Simulation summary

Calculations on the reaction Ge-H* + SiH3(NiPr2) → Ge-SiH3* + HNiPr2 (ligand exchange on a hydrogen-ended surface) on Ge(111) with one H atom bonded to every first-layer Ge atom (1.25 nm² simulation cell) with r2SCAN+rVV10 yield a length of the new Si-Ge bond in the product of 2.38 Å.